Simulation summary

According to PET-OMAD-S (machine-learned potential), the (1 1 1) face of fluorite-type Sn2Pt (film thickness 3.8 Å) has a specific surface energy of 0.68 J/m².

According to PET-OMat-S (machine-learned potential), the (0001) surface of W3Mo in R-3m (5.5 Å film) has a specific surface energy of 3.30 J/m².